DFT results

Formula; Case; Method; Remark; Core-level N 1s binding energy (from the Fermi level, calibrated to one measured line) [eV]
clean NiSi(010) surface (indexed in Pnma with b as the shortest axis); N atom (bonded to 2 C and Si, and to Si of the surface) of intact adsorbed SiH3(NiPr2), adsorbed at an areal density of 0.89/nm²; PBEsol ΔSCF on r2SCAN+rVV10 geometries; "its lab check passed, but had no case like this; the thin slab distorts; the surface is metastable, as it has a lower form"; 399.46